## CrIr₂ (C2/m, No. 12)
LDA results
atomic volume: 12.9 Å³/atom